First-principles data

isolated Zr adatom on siloxane-terminated α-quartz SiO₂(0001) | transition-state theory on r2SCAN+rVV10 (remark: this method missed its lab check on barriers; the search for paths was incomplete) | k_hop per path along the easiest direction (T = 25 °C) 1.9e+10 s⁻¹ | k_hop per path along the easiest direction (T = 100 °C) 5.4e+10 s⁻¹
a single Ta adatom on Mo(110) under 3% of biaxial tension | transition-state theory on RPBE with r2SCAN+rVV10's prefactor (remark: not checked against measurements) | k_hop per path along the easiest direction (T = 25 °C) 870 s⁻¹ | k_hop per path along the easiest direction (T = 100 °C) 61000 s⁻¹ | k_hop per path along the easiest direction (T = 250 °C) 7.8e+06 s⁻¹ | k_hop per path along the easiest direction (T = 400 °C) 1.1e+08 s⁻¹
a single Na adatom on 4H-SiC(0001), with one H on each top Si atom | transition-state theory on HSE06//r2SCAN+rVV10 with r2SCAN+rVV10's prefactor (remark: the same calculation in r2SCAN+rVV10 missed its lab check on barriers; the program warned about an electronic state; may depend on the cell and k-mesh; only a scale, as the barrier is under 3 kT) | k_hop per path along the easiest direction (T = 25 °C) 1.3e+12 s⁻¹ | k_hop per path along the easiest direction (T = 100 °C) 1.5e+12 s⁻¹ | k_hop per path along the easiest direction (T = 250 °C) 1.7e+12 s⁻¹ | k_hop per path along the easiest direction (T = 400 °C) 1.8e+12 s⁻¹
adsorbed Co monomer on ML 1T-HfSe₂ | transition-state theory on HSE06//r2SCAN+rVV10 with r2SCAN+rVV10's prefactor (remark: the same calculation in r2SCAN+rVV10 missed its lab check on barriers; the program warned about an electronic state; may depend on the cell and k-mesh; functionals disagree on its spin) | k_hop per path along the easiest direction (T = 25 °C) 110000 s⁻¹ | k_hop per path along the easiest direction (T = 100 °C) 3.7e+06 s⁻¹ | k_hop per path along the easiest direction (T = 250 °C) 2.1e+08 s⁻¹ | k_hop per path along the easiest direction (T = 400 °C) 2e+09 s⁻¹
adsorbed Sn monomer on ML 1T-HfS₂ | transition-state theory on PBEsol with r2SCAN+rVV10's prefactor (remark: the same calculation in r2SCAN+rVV10 missed its lab check on barriers) | k_hop per path along the easiest direction (T = 25 °C) 110000 s⁻¹ | k_hop per path along the easiest direction (T = 100 °C) 3.4e+06 s⁻¹ | k_hop per path along the easiest direction (T = 250 °C) 1.8e+08 s⁻¹ | k_hop per path along the easiest direction (T = 400 °C) 1.6e+09 s⁻¹
lone S ad-atom directly on GaN(10-10), with no layer in between | transition-state theory on HSE06//r2SCAN+rVV10 with r2SCAN+rVV10's prefactor (remark: the same calculation in r2SCAN+rVV10 missed its lab check on barriers; assumes that the spin changes freely along the path) | k_hop per path along the easiest direction (T = 25 °C) 3.7e-13 s⁻¹ | k_hop per path along the easiest direction (T = 100 °C) 5.3e-08 s⁻¹ | k_hop per path along the easiest direction (T = 250 °C) 0.041 s⁻¹ | k_hop per path along the easiest direction (T = 400 °C) 75 s⁻¹
a single Bi adatom on Hf(0001) | transition-state theory on PBEsol (remark: the same calculation in r2SCAN+rVV10 missed its lab check on barriers; only a scale, as the barrier is under 3 kT) | k_hop per path along the easiest direction (T = 100 °C) 4.9e+10 s⁻¹ | k_hop per path along the easiest direction (T = 250 °C) 1.2e+11 s⁻¹ | k_hop per path along the easiest direction (T = 400 °C) 1.9e+11 s⁻¹
adsorbed Ti monomer on compressively strained Rh(111) (1.5%, biaxial) | transition-state theory on r2SCAN+rVV10 with PBEsol's prefactor (remark: not checked against measurements; the slab's magnetism may be an artefact) | k_hop per path along the easiest direction (T = 25 °C) 3.1e+07 s⁻¹ | k_hop per path along the easiest direction (T = 100 °C) 3.1e+08 s⁻¹ | k_hop per path along the easiest direction (T = 250 °C) 4.3e+09 s⁻¹ | k_hop per path along the easiest direction (T = 400 °C) 1.8e+10 s⁻¹